{"formula": "monoclinic Al3O4F", "sg": "No. 9", "xc": "r2SCAN", "E_form [eV per atom]": -3.33}